Within RPBE ΔSCF on r²SCAN+rVV10 geometries, a surface Al atom (bonded to 6 Ni and 3 Al, and to F of the adsorbate; 0.2 Å above the adsorbate-free surface's top heavy atom; one of 4 alike) beside intact adsorbed MoF6 on pristine NiAl(110) (coverage 1.08 per nm²) (remark: its lab check passed, but had no case like this; partly dissociated, with a bond stretched by over 18%) is found to have a core-level Al 2p3/2 binding-energy shift (relative to the substrate's own line) of 0.42 eV.
Within r²SCAN+rVV10, the band of the umbrella of CH3 bonded to O (mixed with the antisymmetric deformation of CH3 bonded to C; one mode per cell) at the reacting site after the step O-H* + Hf(MeCp)2Me(OMe) → O-Hf(MeCp)2(OMe)* + CH4 on hydroxylated (101) face of α-cristobalite SiO₂ with 4.9 OH nm⁻² present as single silanols (1.6 nm² cell) (remark: the product may have lower forms) is found to have a share of the named motion in the band of 58 %.
Within LAK on r²SCAN geometries, a Ga atom (bonded to 5 O; to 6 O without the defect; 2.33 Å from the defect) at an O vacancy holding one H (charge -1; as H on metal; the missing O was bonded to 2 In, 1 Ga and 1 Zn; nearest metals In at 1.3 Å, In at 2.1 Å, Ga at 2.3 Å, Zn at 2.7 Å and Ga at 3.4 Å) in amorphous InGaZnO₄ cooled from the melt at 3 K/ps (remark: such values missed their lab check; a learned potential made the glass; metals trap two of the electrons, and in HSE06 such forms are almost never as stable as charge +1) is found to have a quadrupole coupling C_Q of ⁷¹Ga of -11.2 MHz.
H₂S adsorbate on the clean (110) surface of copper (coverage 0.93 per nm², intact) was studied in r²SCAN+rVV10, where its shortest bond from adsorbate S to surface Cu equals 2.29 Å and its largest change in S-H bond length on adsorption equals 0.008 Å.
The reaction O-H* + HfCp(NMe2)3 → O-Hf(C5H5)(NMe2)2* + HNMe2 (with further changes of bonds; HfCp(NMe2)3 = (cyclopentadienyl)tris(dimethylamido)hafnium) on TiN(111) with θ(O) = 1 at the next N sites and θ(H) = 1/3 on top of the O (0.93 nm² cell, gas at 10 Pa) was studied in transition-state theory on rev-vdW-DF2//r²SCAN+rVV10 (remark: this method missed its lab check on sticking probabilities; an upper limit; crowded by its periodic images; no saddle was found; other bonds change too), where its log10 of the net rate per site in s⁻¹, ignoring competing reactions (150 °C) equals 4.1, its log10 of the net rate per site in s⁻¹, ignoring competing reactions (250 °C) equals 4.1, its log10 of the net rate per site in s⁻¹, ignoring competing reactions (350 °C) equals 4.0 and its log10 of the net rate per site in s⁻¹, ignoring competing reactions (450 °C) equals 4.0.
The reaction Si-O + H2O → Si-OH + H-O of one molecule with one Si-O bond in non-crystalline Al₂SiO₅ (at one 1.57 Å bond picked for a low transition state, with the attacked Si bonded to 4 O, and the leaving O to 1 Si and 1 Al at an angle of 147° to the bond) was studied in r²SCAN+rVV10 (remark: this method missed its lab check on reaction energies; a learned potential made the glass; other bonds change too; the search is unsure in glasses with a metal; the attacked bond doesn't fully break), where its reaction energy (from the free gas and the empty glass, negative if favourable) equals -0.58 eV.
Within PBE0-D3(BJ)//ωB97X-D3(BJ), the gas-phase dissociative ionization e⁻ + AlHI2 → AlHI⁺ + I + 2 e⁻ (remark: not checked against measurements) is found to have a thermochemical threshold energy at 0 K of 10.65 eV.
adsorbed CH₃OH on Ru(101̄1) was studied in rev-vdW-DF2 (remark: this method missed its lab check), where its adsorption energy (negative if bound) equals -0.82 eV and its formation energy (against CH4(g), H2O(g) and H2(g)) equals 0.35 eV.